{"compound": "wurtzite gallium(III) nitride", "system": "P–Fe defect pair (PN–FeGa), ground-state configuration in each charge state", "method": "DD-r2SCAN", "remark": "not checked against measurements", "relaxation volume (charge +1, Fermi level at the valence band top) [Å³]": 13.2, "relaxation volume (charge +1, Fermi level at the conduction band bottom) [Å³]": 19.3, "slope of the formation energy with tensile biaxial strain in the (001) plane (charge +1, Fermi level at the valence band top) [meV/%]": -392, "slope of the formation energy with tensile strain under uniaxial stress along [100] (charge +1, Fermi level at the valence band top) [meV/%]": -132}
{"compound": "corundum (aluminum oxide)", "system": "Ga–C defect pair (GaAl–CO), ground-state configuration in each charge state", "method": "r²SCAN", "remark": "not checked against measurements", "relaxation volume (charge -1, Fermi level at the valence band top) [Å³]": 9.6, "relaxation volume (charge -1, Fermi level at the conduction band bottom) [Å³]": 1.6}
{"compound": "rutile GeO2", "space_group": "P42/mnm", "system": "Ta on Ge's site, in its lowest form at each charge", "method": "DD-r2SCAN", "remark": "not checked against measurements", "relaxation volume (charge +1, Fermi level at the valence band top) [Å³]": 7.5, "relaxation volume (charge +1, Fermi level at the conduction band bottom) [Å³]": 15.9, "slope of the formation energy with tensile biaxial strain in the (001) plane (charge +1, Fermi level at the valence band top) [meV/%]": -137, "slope of the formation energy with tensile strain under uniaxial stress along [100] (charge +1, Fermi level at the valence band top) [meV/%]": -36}
{"compound": "cuprite (copper(I) oxide)", "system": "H–Zn defect pair (H_i–Zn_Cu), ground-state configuration in each charge state", "method": "r²SCAN", "remark": "not checked against measurements", "relaxation volume (charge +1, Fermi level at the valence band top) [Å³]": 3.8, "relaxation volume (charge +1, Fermi level at the conduction band bottom) [Å³]": 6.7}
{"compound": "baddeleyite-type hafnia", "system": "Ta–Sc defect pair (TaHf–ScHf), ground-state configuration in each charge state", "method": "HSEsol", "remark": "not checked against measurements", "relaxation volume (charge 0) [Å³]": -3.9, "slope of the formation energy with tensile biaxial strain in the (001) plane (charge 0) [meV/%]": 72, "slope of the formation energy with tensile strain under uniaxial stress along [100] (charge 0) [meV/%]": 19}
{"compound": "4H-silicon carbide", "system": "vacancy–Ga defect pair (VC–GaSi), ground-state configuration in each charge state", "method": "HSE", "remark": "not checked against measurements", "relaxation volume (charge 0) [Å³]": 1.9, "slope of the formation energy with tensile biaxial strain in the (001) plane (charge 0) [meV/%]": 60, "slope of the formation energy with tensile strain under uniaxial stress along [100] (charge 0, minimum over orientations) [meV/%]": 14, "slope of the formation energy with tensile strain under uniaxial stress along [100] (charge 0, maximum over orientations) [meV/%]": 43}
{"compound": "anatase (titania)", "system": "Y–F defect pair (YTi–FO), ground-state configuration in each charge state", "method": "DD-r2SCAN", "remark": "not checked against measurements", "relaxation volume (charge 0) [Å³]": 15.8, "slope of the formation energy with tensile biaxial strain in the (001) plane (charge 0) [meV/%]": -215, "slope of the formation energy with tensile strain under uniaxial stress along [100] (charge 0, minimum over orientations) [meV/%]": -127, "slope of the formation energy with tensile strain under uniaxial stress along [100] (charge 0, maximum over orientations) [meV/%]": -45}
{"compound": "carbon (C)", "space_group": "Fd-3m, cubic", "system": "C–B defect pair (C_i–B_C), ground-state configuration in each charge state", "method": "DD-r2SCAN", "relaxation volume (charge +1, Fermi level at the valence band top) [Å³]": 11.0, "relaxation volume (charge +1, Fermi level at the conduction band bottom) [Å³]": 11.8, "slope of the formation energy with tensile biaxial strain in the (001) plane (charge +1, Fermi level at the valence band top, minimum over orientations) [meV/%]": -693, "slope of the formation energy with tensile biaxial strain in the (001) plane (charge +1, Fermi level at the valence band top, maximum over orientations) [meV/%]": -332, "slope of the formation energy with tensile strain under uniaxial stress along [110] (charge +1, Fermi level at the valence band top, minimum over orientations) [meV/%]": -343, "slope of the formation energy with tensile strain under uniaxial stress along [110] (charge +1, Fermi level at the valence band top, maximum over orientations) [meV/%]": -112}